DFT results

cesium silver gold selenide (CsAgAu<sub>2</sub>Se<sub>2</sub>) in C2/m, #12, neutral selenium-on-silver antisite (Se<sub>Ag</sub>), 36-atom host supercell, chemical potentials taken from the elemental phases by PET-OMat-S+D3(BJ) (machine-learned potential) (remark: doubtful: it relaxed to a cell whose proportions differ from the given one's by over 8%) => formation energy 0.70 eV
Al4As3Sb in I212121, Sn substituting for Sb, 1 in 4 by HSEsol (remark: doubtful) => net spin moment of the cell 1 μB
Sr<sub>3</sub>AlO<sub>4</sub>H in I4/mcm, #140, fluorine substitutional on oxygen (F<sub>O</sub>), 1/16 substitution by hybrid DFT (HSE06) => calculated widest gap near the Fermi level 5.684 eV, calculated gap between filled and empty levels 0.000 eV
VIrAl2 in Fm-3m, (110) surface, 4.3 Å film by DFT-LDA (remark: doubtful) => work function 4.64 eV
NiO2, S substituting for O in a sheet, 1 in 24 by AM05 (remark: doubtful: it includes the strain energy of another functional's geometry) => substitution energy 1.00 eV
ZrNb<sub>11</sub>Mo<sub>20</sub> intermetallic in I4/mmm, #139 by DFT (r2SCAN) => density of states within about 0.4 eV of the Fermi level 0.575 states/eV per atom
lanthanum lead iodide (La<sub>2</sub>PbI<sub>2</sub>) in P-3m1, #164, two-dimensional structure, thickness 1 layer by r2SCAN+D3(BJ) => electron effective mass 0.30 m_e
TiPt8 in I4/mmm, (100) surface, 12.4 Å film by MEAM (force field) => surface energy 2.27 J/m2
rhodium zinc antimonide (RhZnSb) in F-43m, #216 by DFT (PBEsol) => elastic constant C44 24.97 GPa, Poisson's ratio (Hill average) 0.419, longitudinal speed of sound in a polycrystal 4.188 km/s, transverse speed of sound in a polycrystal 1.565 km/s, elastic Debye temperature 200.2 K
cesium lithium manganese oxide (Cs<sub>2</sub>LiMnO<sub>4</sub>) in Cmc2<sub>1</sub>, #36, rhenium substitutional on manganese (Re<sub>Mn</sub>), 1/4 substitution by hybrid DFT (HSE06) => calculated widest gap near the Fermi level 2.291 eV, calculated gap between filled and empty levels 2.291 eV, net spin moment of the cell 6 μB, largest spin moment on one atom 1.640 μB
gold gallium selenide (AuGa<sub>2</sub>Se<sub>4</sub>) in P-42m, #111 by DFT (r2SCAN) => density of states within about 0.4 eV of the Fermi level 0.441 states/eV per atom
Ti4Fe4Co3IrIn4 in P-43m by OFR2 => density of states within about 0.4 eV of the Fermi level 0.473 states/eV per atom
V<sub>4</sub>Mo<sub>3</sub> intermetallic in R-3m, #166, (0001) face, 18.6 Å thick layer by rMS-RPBEl => density of states within about 0.2 eV of the Fermi level 0.896 states/eV per atom
Sc<sub>4</sub>Sb<sub>2</sub>PS in P2/m, #10, neutral antimony-on-sulfur antisite (Sb<sub>S</sub>), 32 atoms per supercell by r2SCAN+SOC => density of states within about 0.4 eV of the Fermi level 0.294 states/eV per atom
Y2Pd2In in P4/mbm, (100) surface, 15.3 Å film by optB86b-vdW => work function 3.49 eV
cesium potassium iodide (Cs<sub>2</sub>KI<sub>3</sub>) in P-3m1, #164, (10-10) face, 13.6 Å thick layer by rVV10 => electron affinity 2.69 eV
tin platinum sulfide (Sn<sub>3</sub>PtS<sub>8</sub>) in R-3m, #166, two-dimensional structure, N = 2 layers by MACE-MPA-0+D3(BJ) (machine-learned potential) => cleavage energy 0.40 J/m2
Ti2W2C3 in R3m, neutral C vacancy (next to 6 W), 28-atom cell by DFT (r2SCAN) (remark: doubtful: the average over energy may be far from the value at the Fermi level itself, and can even change the other way) => density of states within about 0.4 eV of the Fermi level 0.366 states/eV per atom
24R-SiC in R3m, Pd substituting for Si (site 6 of 8), 12.5% Pd by DFT (r2SCAN) => lattice constant a 3.079 Å, lattice constant c 62.13 Å, mean distance from the doped site to its 4 nearest neighbours 2.077 Å, change in volume per atom 2.841 %
RbInPo (001) in Cmcm, #63, 5.5 Å thick layer by TM => electron affinity 2.35 eV
RuCo<sub>5</sub>Ni intermetallic in R3m, #160, (11-20) face, 5.0 Å thick layer by DFT (r2SCAN) => magnetic moment 1.50 μB/atom
HfPt<sub>2</sub>Au intermetallic, thin film exposing the (110) face, with a thickness of about 12 Å by hybrid DFT (HSE06) => calculated band gap 0.00 eV
TiTe<sub>2</sub> (titanium ditelluride) in R-3m, #166, two-dimensional structure, thickness 1 layer by r2SCAN+D3(BJ) => cleavage energy 0.38 J/m2
Mg<sub>4</sub>YAg intermetallic in Pmma, #51, (001) face, 7.6 Å thick layer by DFT (PBEsol) => work function 3.52 eV